Calculated properties

Within PET-OMAD-S+D3(BJ) (machine-learned potential), Ca2PbCl6 (space group P-31m, #162) (P-31m-type order, 33% pairs of dissimilar atoms) is found to have a configurational energy relative to the ordered P-31m structure containing 67% unlike pairs of 3.321 meV/atom.

Within rev-vdW-DF2, Zr2TiS6 (space group P-31m, #162) (P-31m-type order, 33% pairs of dissimilar atoms) is found to have a configurational energy relative to the ordered P-31m structure containing 67% unlike pairs of 3.198 meV/atom.

Hf2NbTe6 (space group P-31c, #163) was studied in MS-PBEl (remark: doubtful: it includes the strain energy of another functional's geometry), where its configurational energy relative to the ordered P-31m structure containing 67% unlike pairs equals 0.390 meV/atom.

Li2TeF6 (space group P312, #149) was studied in r2SCAN+D3(BJ) (remark: doubtful: it includes the strain energy of another functional's geometry), where its configurational energy relative to the ordered P-31m structure containing 67% unlike pairs equals 59.20 meV/atom.